Computed values

crystal  symmetry  theory  result  expt.
NaBa4Lu3H6O6  P21/c  DFT-r2SCAN  density 6.26 g/cm³; energy above competing phases 18 meV/atom; cohesive energy 4.80 eV/atom  -
Ca2InGaO5  Ima2  DFT-r2SCAN  density 4.77 g/cm³; energy above competing phases 61 meV/atom; cohesive energy 5.12 eV/atom  -
Zr3Fe3SiP2  P-62m  DFT-r2SCAN  density 6.64 g/cm³; energy above competing phases -22 meV/atom; cohesive energy 5.67 eV/atom; states at Fermi level 0.28 per eV per atom  -
TaCoGe  F-43m  DFT-r2SCAN  density 11.43 g/cm³; energy above competing phases -202 meV/atom; cohesive energy 5.99 eV/atom  -
Dy2O3  P42/nmc  DFT-r2SCAN  density 8.30 g/cm³; energy above competing phases 62 meV/atom  Dy2O3 (Ia-3): density = 8.16 g/cm³
KNa2BiO4  P2/c  r2SCAN+rVV10  density 5.31 g/cm³; energy above competing phases -7 meV/atom; cohesive energy 3.69 eV/atom  -
NiPt3Si2  P-4m2  DFT-r2SCAN  density 14.05 g/cm³; cohesive energy 5.80 eV/atom; states at Fermi level 0.113 per eV per atom  -
CaMnTeO6  P312  r2SCAN+U  density 4.74 g/cm³; energy above competing phases -67 meV/atom  -